[r²SCAN] C atom in an interstitial site of the asymmetric 22° (10 -9 -1 7)/(5 -11 6 7) GB in hcp Ru, site ranked 63 of 101 from the most stable by a learned potential, 0.84 solute atoms per nm² (remark: not checked against measurements): segregation energy from its most stable site in bulk Ru (negative if bound) = -0.49 eV